| compound | case | method | remark | Ta 4f7/2 binding energy (referenced to the Fermi level, calibrated to one measured line) [eV] |
|---|---|---|---|---|
| bare cubic TaN(100), distorted | surface Ta atom (bonded to 5 N, and to N of the adsorbate; 0.6 Å below the adsorbate-free surface's top heavy atom; one of 2 alike) beside intact adsorbed SiH(NMe2)3, coverage 0.65 per nm² | PBEsol ΔSCF on r²SCAN+rVV10 geometries | its lab check passed, but had no case like this; the thin slab distorts; the surface is metastable, as it has a lower form; the slab is probably too thin, so it may be 0.4 eV off; its calibration, in a metal, may not carry over | 23.61 |